First-principles data

r2SCAN+rVV10 on rev-vdW-DF2 geometries run on pristine Ru(0001), ordered monolayer of the thiol C12H23F3S (R-SH → RS* + ½ H2, R = 12,12,12-trifluorododecyl), 3.97 × 10¹⁴ molecules/cm², 1 per cell (remark: not checked against measurements) finished: reaction energy per molecule relative to the uncoated surface and gas-phase molecules (negative = favorable) = -3.31 eV, bare-substrate work function = 5.17 eV
r2SCAN+rVV10 on rev-vdW-DF2 geometries run on bare Cu(111), ordered monolayer of the phosphonic acid C10H6F17O3P (R-PO(OH)2 → RPO3* + H2, R = 1H,1H,2H,2H-perfluorodecyl), 3.04 molecules per nm², 1 per cell (remark: not checked against measurements) finished: reaction energy per molecule relative to the uncoated surface and gas-phase molecules (negative = favorable) = -1.71 eV, bare-substrate work function = 4.94 eV
optB88-vdW on rev-vdW-DF2 geometries run on β-Si3N4(0001) with OH at 6.0 × 10¹⁴ cm⁻² and NH at 6.0 × 10¹⁴ cm⁻², ordered monolayer of the silanetriol C8H20O3Si (O-H* + R-Si(OH)3 → O-Si(OH)2R* + H2O, R = octyl), 2 × 10¹⁴ molecules/cm², 1 per cell (remark: not checked against measurements; the silanes aren't cross-linked) finished: reaction energy per molecule relative to the uncoated surface and gas-phase molecules (negative = favorable) = -1.55 eV
optB88-vdW on rev-vdW-DF2 geometries run on bare α-Al2O3(0001), ordered monolayer of the phosphonic acid C6H6F9O3P (R-PO(OH)2 → RPO3H* + H*, R = 1H,1H,2H,2H-perfluorohexyl, H* on a surface anion), 3.41 molecules per nm², 2 per cell (remark: not checked against measurements; protons moved, so the layer isn't quite the equation's product; includes a rearrangement of the surface) finished: reaction energy per molecule relative to the uncoated surface and gas-phase molecules (negative = favorable) = -4.44 eV
rev-vdW-DF2 run on bare anatase TiO2(101), ordered monolayer of the thiol C12H10S (R-SH → RS* + H*, R = biphenyl-4-yl, H* on a surface anion), 2.58 molecules per nm², 1 per cell (remark: not checked against measurements) finished: reaction energy per molecule relative to the uncoated surface and gas-phase molecules (negative = favorable) = -1.33 eV, reaction energy per unit area relative to the uncoated surface and gas-phase molecules (negative = favorable) = -3.4 eV/nm²
rev-vdW-DF2 run on pristine Co(0001), ordered monolayer of the thiol C8H18S (R-SH → RS* + ½ H2, R = octyl), 4.76 × 10¹⁴ molecules/cm², 1 per cell (remark: not checked against measurements) finished: reaction energy per molecule relative to the uncoated surface and gas-phase molecules (negative = favorable) = -2.31 eV, reaction energy per unit area relative to the uncoated surface and gas-phase molecules (negative = favorable) = -11.0 eV/nm², bare-substrate work function = 5.22 eV
rev-vdW-DF2 run on bare monoclinic WO3(001) substrate, ordered monolayer of the phosphonic acid C8H19O3P (R-PO(OH)2 → RPO3H* + H*, R = octyl, H* on a surface anion), 1.84 × 10¹⁴ molecules/cm², 1 per cell (remark: not checked against measurements; protons moved, so the layer isn't quite the equation's product) finished: reaction energy per molecule relative to the uncoated surface and gas-phase molecules (negative = favorable) = -2.54 eV, reaction energy per unit area relative to the uncoated surface and gas-phase molecules (negative = favorable) = -4.7 eV/nm²
rev-vdW-DF2 run on bare monoclinic HfO2(001) substrate, ordered monolayer of the thiol C2H6S (R-SH → RS* + H*, R = ethyl, H* on a surface anion), 3.79 × 10¹⁴ molecules/cm², 1 per cell (remark: not checked against measurements) finished: reaction energy per molecule relative to the uncoated surface and gas-phase molecules (negative = favorable) = -1.56 eV, reaction energy per unit area relative to the uncoated surface and gas-phase molecules (negative = favorable) = -5.9 eV/nm²
optB88-vdW on rev-vdW-DF2 geometries run on pristine Rh(111), ordered monolayer of the thiol C18H38S (R-SH → RS* + ½ H2, R = octadecyl), 4.6 × 10¹⁴ molecules/cm², 2 per cell (remark: not checked against measurements) finished: reaction energy per molecule relative to the uncoated surface and gas-phase molecules (negative = favorable) = -3.98 eV
r2SCAN+rVV10 on rev-vdW-DF2 geometries run on clean Cu2O(111), ordered monolayer of the alcohol C12H26O (R-OH → RO* + H*, R = dodecyl, H* on a surface anion), 3.23 × 10¹⁴ molecules/cm², 1 per cell (remark: not checked against measurements; a non-stoichiometric surface may be more stable; protons moved, so the layer isn't quite the equation's product; includes a rearrangement of the surface) finished: reaction energy per molecule relative to the uncoated surface and gas-phase molecules (negative = favorable) = -2.15 eV
rev-vdW-DF2 run on bare monoclinic ZrO2(-111) substrate, ordered monolayer of the carboxylic acid C3H6O2 (R-COOH → RCOO* + H*, R = ethyl, H* on a surface anion), 2.25 × 10¹⁴ molecules/cm², 1 per cell (remark: not checked against measurements) finished: reaction energy per molecule relative to the uncoated surface and gas-phase molecules (negative = favorable) = -2.44 eV, reaction energy per unit area relative to the uncoated surface and gas-phase molecules (negative = favorable) = -5.5 eV/nm²
BEEF-vdW on rev-vdW-DF2 geometries run on pristine W(110), ordered monolayer of the alcohol C18H38O (R-OH → RO* + ½ H2, R = octadecyl), 3.54 × 10¹⁴ molecules/cm², 1 per cell (remark: not checked against measurements) finished: reaction energy per molecule relative to the uncoated surface and gas-phase molecules (negative = favorable) = -2.34 eV, bare-substrate work function = 5.06 eV
rev-vdW-DF2 run on pristine Au(111), ordered monolayer of the phosphonic acid C6H7O3P (R-PO(OH)2 → RPO3H* + ½ H2, R = phenyl), 3.92 × 10¹⁴ molecules/cm², 2 per cell (remark: not checked against measurements; without the herringbone reconstruction) finished: reaction energy per molecule relative to the uncoated surface and gas-phase molecules (negative = favorable) = -0.73 eV, reaction energy per unit area relative to the uncoated surface and gas-phase molecules (negative = favorable) = -2.9 eV/nm², bare-substrate work function = 5.49 eV
BEEF-vdW on rev-vdW-DF2 geometries run on bare Mo(110), ordered monolayer of the phosphonic acid C11H25O4P (R-PO(OH)2 → RPO3H* + ½ H2, R = 11-hydroxyundecyl), 4.09 molecules per nm², 2 per cell (remark: not checked against measurements) finished: reaction energy per molecule relative to the uncoated surface and gas-phase molecules (negative = favorable) = -2.92 eV, bare-substrate work function = 4.80 eV
BEEF-vdW on rev-vdW-DF2 geometries run on α-cristobalite SiO2(101) surface with 4.9 single silanol groups per nm², ordered monolayer of the silanetriol C12H25F3O3Si (O-H* + R-Si(OH)3 → O-Si(OH)2R* + H2O, R = 12,12,12-trifluorododecyl), 4.9 × 10¹⁴ molecules/cm², 2 per cell (remark: not checked against measurements; the silanes aren't cross-linked) finished: reaction energy per molecule relative to the uncoated surface and gas-phase molecules (negative = favorable) = -1.18 eV
r2SCAN+rVV10 on rev-vdW-DF2 geometries run on clean TiN(100), ordered monolayer of the thiol C10H5F17S (R-SH → RS* + ½ H2, R = 1H,1H,2H,2H-perfluorodecyl), 2.8 × 10¹⁴ molecules/cm², 1 per cell (remark: not checked against measurements) finished: reaction energy per molecule relative to the uncoated surface and gas-phase molecules (negative = favorable) = -2.16 eV, bare-substrate work function = 2.80 eV
BEEF-vdW on rev-vdW-DF2 geometries run on pristine Pt(111), ordered monolayer of the thiol C4H10S (R-SH → RS* + ½ H2, R = butyl), 5 × 10¹⁴ molecules/cm², 1 per cell (remark: not checked against measurements) finished: reaction energy per molecule relative to the uncoated surface and gas-phase molecules (negative = favorable) = -1.21 eV, bare-substrate work function = 5.92 eV
BEEF-vdW on rev-vdW-DF2 geometries run on pristine Ag(111), ordered monolayer of the phosphonic acid C18H39O3P (R-PO(OH)2 → RPO3H* + ½ H2, R = octadecyl), 3.97 × 10¹⁴ molecules/cm², 2 per cell (remark: not checked against measurements) finished: reaction energy per molecule relative to the uncoated surface and gas-phase molecules (negative = favorable) = -1.76 eV, bare-substrate work function = 4.67 eV
rev-vdW-DF2 run on 4H-SiC(0001), with one OH on each top Si atom, ordered monolayer of the silanetriol C8H20O3Si (O-H* + R-Si(OH)3 → O-Si(OH)2R* + H2O, R = octyl), 3.49 × 10¹⁴ molecules/cm², 2 per cell (remark: not checked against measurements; on the hexagonally stacked one of this polytype's two terraces; the silanes aren't cross-linked) finished: reaction energy per molecule relative to the uncoated surface and gas-phase molecules (negative = favorable) = -0.97 eV, reaction energy per unit area relative to the uncoated surface and gas-phase molecules (negative = favorable) = -3.4 eV/nm²